We ran DD-PBE0 on HSE06 geometries on the Zn–As complex (Zn$_{\mathrm{Si}}$–As$_{\mathrm{Si}}$) in diamond cubic Si (charge 0, spin 1/2, about Cs symmetry, nucleus: Si with 3 Si at 2.33 to 2.36 Å and 1 Zn at 2.41 Å, with the most spin, mean of 2 alike) and found that its N↑ − N↓ in the atom's Voronoi cell is 0.142 electrons.

When the elementary step SiCHCH$_{2}$* + * → CH$_{2}$CH* + Si* on Cu(111) is calculated with rev-vdW-DF2 (remark: the saddle has no imaginary mode on a rigid slab), the transition-state C–Si bond length for the bond being broken is 3.18 Å, the net Bader charge of the adsorbate at the transition state is -0.04 e and the ZPE correction to the forward barrier is -0.05 eV.

We ran r²SCAN+rVV10 on In on Sn's site in free-standing monolayer SnSe (puckered) (remark: one charge is never the lowest in HSE06 (negative U); such values missed their lab check) and found that its transition level ε(+1/0) measured from the VBM is 0.48 eV, its transition level ε(+1/0) measured down from the CBM is 0.91 eV, its defect level ε(+1/0) with respect to the vacuum level is -4.17 eV, its transition level ε(0/-1) measured from the VBM is 0.53 eV, its transition level ε(0/-1) measured down from the CBM is 0.86 eV and its defect level ε(0/-1) with respect to the vacuum level is -4.12 eV.

We ran r²SCAN on r²SCAN+rVV10 geometries on a free-standing (111) film of 5 cation layers cut from polar orthorhombic (Pca21) Hf0.5Zr0.5O2 (polar axis c, Hf and Zr in alternate planes, with 1 H2O taken up on each face and 1 × (H⁺ taken off on the positive face and H⁺ added on the negative face) per 45 Å² cell) (remark: not checked against measurements; sensitive to the arrangement of H) and found that its E$_{vac}$ at the face with positive polarisation charge referenced to E$_{vac}$ at the face with negative polarisation charge is 0.67 eV.

We ran PBEsol on rescaled r²SCAN geometries on an unsupported nanowire of diameter 1.66 nm with its axis along [110], made of NiSi$_{2}$ [No. 225] (wire stoichiometry Ni$_{21}$Si$_{42}$, 63 atoms in the 1D unit cell, temperature 300 K, axial current flow) (remark: not checked against measurements) and found that its ballistic conductance is 15.2 G₀, its specific ballistic conductance G$_{b}$/A is 0.545 ×10¹⁵ S/m², its area-normalized ballistic conductance relative to bulk is 0.933 and its bulk-normalized conductivity (CRTA, same τ as bulk) is 0.723.

When polar orthorhombic (Pca21) Hf0.5Zr0.5O2 with Ce on 6.25% of the cation sites ((001) film at +2% biaxial strain, one quasi-random Hf15Zr15Ce2O64 cell) is calculated with DFT-LDA (remark: not checked against measurements), the a-axis lattice constant is 5.319 Å, the unit-cell dimension along the b axis is 5.125 Å and the c is 4.975 Å.

When an isolated neutral Ti–Co atom pair (lowest-lying state found, measured from the free-atom dissociation limit) is calculated with scalar-relativistic PBE0 (remark: not checked against measurements), the interatomic potential at 0.2 Å is 10985.3 eV, the interatomic potential at 0.25 Å is 6701.0 eV, the interatomic potential at 0.3 Å is 4287.4 eV, the interatomic potential at 0.35 Å is 2884.4 eV, the interatomic potential at 0.4 Å is 2034.8 eV and the interatomic potential at 0.45 Å is 1483.3 eV.

We ran r²SCAN+rVV10 on the reaction Hf(NO3)4 → HfN4O12* (with its ring open) at a full inhibitor layer of acetylacetone (enol) (bound by Hacac → C5H7O2* + ½ H2; 2.5 per nm²), less one molecule per cell, on pristine Ru(0001) (1.57 nm² supercell) (remark: other bonds change too) and found that its d$_{TS}$(N–O), reacting atoms is 1.67 Å, its d$_{TS}$(N–Ru), reacting atoms is 1.88 Å and its d$_{TS}$(O–Ru), reacting atoms is 2.06 Å.

We ran RPBE-D3//r²SCAN+rVV10 on AlMe2Cl adsorbed on bare monoclinic HfO2(001) (coverage 0.95 per nm², intact) (remark: not checked against measurements; counts from the monomer, though the vapour can be largely dimers; the surface is metastable, as it has a lower form; a bond of the surface opens) and found that its adsorbate binding energy E$_{b}$ (more negative = stronger binding) is -2.68 eV.

When the gas-phase ion-pair formation e⁻ + SbH2Me → SbHMe⁺ + H⁻ + e⁻ is calculated with ωB97M-V//ωB97X-D3(BJ) (remark: not checked against measurements), the thermodynamic threshold energy at 0 K is 10.01 eV.

When Co(CO)$_{3}$(NO) precursor or reactant on an unpassivated cubic TaN (100) surface, distorted (non-dissociative adsorption, θ = 0.65 nm⁻²) is calculated with rev-vdW-DF2 (remark: distant slab atoms move, so it may depend on the cell's size; the thin slab distorts; the surface is metastable, as it has a lower form), the length of the shortest adsorbate-to-surface N-Ta bond is 1.94 Å.

We ran LAK on r²SCAN geometries on an O vacancy holding two H (charge +1; as two H on metals; the missing O was bonded to 1 In and 3 Zn; nearest metals Zn at 1.8 Å, In at 2.0 Å, Zn at 2.1 Å, Zn at 3.0 Å and Zn at 3.1 Å) in low-density amorphous InGaZnO$_{4}$ (4.75 g/cm³) (remark: not checked against measurements; a learned potential made the glass; the structure isn't a minimum in HSE06; this form is never the stable one in HSE06) and found that its overall ESR hyperfine broadening from In, Ga and H nuclei (standard deviation σ) is 26.9 mT, its RMS field spread σ$_{B}$ of the whole In, Ga and H EPR hyperfine pattern about its center of gravity (largest single-nucleus contribution excluded) is 19.4 mT and its participation ratio P of the spin distribution (~170-atom cell, whole cell = 1) is 0.026.

When SiCl on Co/Si-terminated CoSi$_{2}$(110) is calculated with optB88-vdW//rev-vdW-DF2 (remark: the same calculation in rev-vdW-DF2 missed its lab check), the formation energy w.r.t. SiH$_{4}$(g) + HCl(g) + H$_{2}$(g) is -1.58 eV.

We ran scalar-relativistic MP2 on an isolated neutral Cs–La atom pair (lowest-energy spin-unrestricted solution found) (remark: unlike r2SCAN's) and found that its excess of α over β electrons at an interatomic distance of 0.9 Å is 0.00, its excess of α over β electrons at an interatomic distance of 1 Å is 0.00, its excess of α over β electrons at an interatomic distance of 1.3 Å is 2, its excess of α over β electrons at an interatomic distance of 1.4 Å is 0.00, its excess of α over β electrons at an interatomic distance of 1.5 Å is 2 and its excess of α over β electrons at an interatomic distance of 1.6 Å is 2.

When gaseous ZrCl3(NC4H8) (name: trichloro(pyrrolidino)zirconium) is calculated with binary-encounter-Bethe (BEB) theory on Hartree-Fock orbitals with an ωB97M-V threshold (remark: not checked against measurements; Hartree-Fock's electronic state may differ from DFT's), the peak electron-impact total ionization cross section (TICS) is 23.9 Å² and the incident electron energy at maximum ionization cross section is 76 eV.

We ran r²SCAN+rVV10 on the reaction O-HfCl3* + MeNH2 → O-HfCl2(NHMe)* + HCl (co-reactant's ligand exchange; following O-H* + HfCl4 → O-HfCl3* + HCl; the grafted Hf is bonded to one O and one OH of the surface) on low-cristobalite SiO$_{2}$(101) with 4.9 single silanol groups per square nanometre (1.63 nm² surface cell) (remark: this method missed its lab check on barriers; a lower path may exist; the saddle may be that of another motion) and found that its transition-state energy relative to the adsorbed state is 2.04 eV, its apparent activation energy (TS relative to the separated reactants) is 0.68 eV, its energy barrier of the reverse surface reaction, from adsorbed products is 0.11 eV and its energetic span δE, max(E$_{j}$ − E$_{i}$) with state j after state i, desorption included is 2.25 eV.

We ran r²SCAN ΔSCF on r²SCAN+rVV10 geometries on a surface N atom (bonded to 2 Si, and to Zn of the adsorbate; 0.2 Å below the adsorbate-free surface's top heavy atom; N-Si 1.69 to 1.73 Å, N-adsorbate Zn 1.95 Å) beside reacted ZnEt2 (split into C2H5Zn (on N and Si) and C2H5 (on Si)) on bare β-Si3N4(0001) (coverage 0.67 per nm²) (remark: its lab check passed, but had no case like this; the surface is metastable, as it has a lower form; other products may be lower) and found that its N 1s binding energy (referenced to the vacuum level of the adsorbate-free surface, calibrated to one measured line) is 402.12 eV, its N 1s BE shift from the substrate signal is -0.52 eV, its ΔBE_initial(N 1s) vs. substrate peak is -0.24 eV and its relaxation contribution to the N 1s chemical shift with respect to the substrate peak is -0.28 eV.

We ran HSE06 ΔSCF on a Si atom (bonded to 3 N at 1.80 to 2.12 Å; 3.4 Å from the defect's centre; 6.3 Å into the amorphous Si3N4 from the interface) at an N vacancy (charge -2; spin moment 1 μB; 4.6 Å into the amorphous Si3N4 from the interface) in a stack of layer of SiO$_{2}$ on top of Si$_{3}$N$_{4}$ (remark: atoms' shifts narrowly missed their lab check; one small model of the interface; the mean of any spin-split line; atoms move off their sites; the frozen core made Si's shifts 12% too large in test molecules) and found that its ΔBE(Si 2p) vs. the interior mean of defect-free amorphous Si$_{3}$N$_{4}$ is -2.52 eV.

When the gas-phase reaction SnEt4 → SnEt3 + Et is calculated with a collision-limit estimate on ωB97M-V//PBE0-D3(BJ) (remark: not checked against measurements), the log₁₀ of the upper-bound high-pressure-limit rate coefficient in s⁻¹ at 200 °C is -9.7, the log₁₀ of the upper-bound high-pressure-limit rate coefficient in s⁻¹ at 300 °C is -4.4 and the log₁₀ of the upper-bound high-pressure-limit rate coefficient in s⁻¹ at 400 °C is -0.7.

We ran ωB97M-V//ωB97X-D3(BJ) on the I⁻ + MoO$_{2}$Cl dissociation channel of isolated MoO$_{2}$ClI⁻ (remark: not checked against measurements) and found that its D(0 K) is 2.66 eV.

We ran HSE06 hybrid DFT on an Ir-on-Al substitution in wurtzite AlN (lowest-energy structure taken separately for each charge) (remark: not checked against measurements) and found that its lowest eigenvalue of the elastic dipole tensor in charge state 0 (positive for lattice expansion) is 0.0 eV, its intermediate eigenvalue of the elastic dipole tensor in charge state 0 (positive for lattice expansion) is 11.2 eV and its elastic dipole tensor, max. principal value (q = 0, > 0 for expansion) is 11.2 eV.

We ran DFT (PBEsol) on LaZn$_{2}$ [No. 74] (r2SCAN-optimized geometry with lattice parameters a < c < b) and found that its ballistic conductance per unit area across the (111) plane is 0.538 ×10¹⁵ S/m².

We ran r2SCAN meta-GGA on a Gd-on-C substitution in 4H-SiC (site 2a, first coordination shell 4 × Si, average site–Si distance 1.89 Å) and found that its nearest-neighbour Gd–C distance, charge state +5 is 2.51 Å, its Δr(Gd) from the lattice site, q = +5 is 0.99 Å, its nearest-neighbour Gd–C distance, charge state +4 is 2.49 Å, its Δr(Gd) from the lattice site, q = +4 is 0.99 Å, its nearest-neighbour Gd–Si distance, charge state +3 is 2.37 Å and its Δr(Gd) from the lattice site, q = +3 is 1.00 Å.

When a F-on-O substitution in HfSiO$_{4}$ [No. 141] (charge +1, atom: O with 1 Si at 1.59 Å and 2 Hf at 2.17 to 2.26 Å, 2.4 Å from the defect) is calculated with PBEsol ΔSCF on r²SCAN geometries (remark: such values missed their lab check), the O 1s binding energy shift with respect to the pristine bulk is 0.83 eV.